Computed values

At the r2SCAN level, Si-site Nb in alpha-quartz SiO₂ (M_tot = 1 μ_B at q = 0, M_tot = 2 μ_B at q = -1) shows a ΔQ (0/-1) of 2.90 amu^½ Å and a max. atomic displacement, 0/-1 of 0.28 Å. At the HISS level, Sr on Hf's site next to interstitial H in monoclinic HfO2 (P21/c) (net spin 1 μB at charge 0 and 0 μB at charge -1) (remark: one charge is never the lowest (negative U)) shows a ΔQ (0/-1) of 3.53 amu^½ Å and a max. atomic displacement, 0/-1 of 0.23 Å. According to r2SCAN, a N–Sb defect pair (Nᵢ–Sb_Si) in Si-I (M_tot = 0 μ_B at q = +2, M_tot = 1 μ_B at q = +1) (remark: one charge would lose its carrier to a band) has a ΔQ (+2/+1) of 1.70 amu^½ Å and a max. atomic displacement, +2/+1 of 0.28 Å. At the r2SCAN level, Si-site Os in β-Si₃N₄ (M_tot = 0 μ_B at q = -2, M_tot = 1 μ_B at q = -3) (remark: one charge is never the lowest (negative U); the spin is unsure) shows a ΔQ (-2/-3) of 2.56 amu^½ Å and a max. atomic displacement, -2/-3 of 0.38 Å.